Simulation summary

| Crystal | Space group | Theory | Calculated band gap [eV] |
|---|---|---|---|
| triclinic Hf3PdO8 | P1, no. 1 | HSE06 | 2.89 |